{"compound": "Ba2IrPt3Sn4", "space_group": "P-4m2", "system": "119Sn nuclear gamma resonance (NGR) spectrum", "method": "r2SCAN", "average Mössbauer isomer shift (IS) referenced to CaSnO3 or SnO2 [mm/s]": 1.77}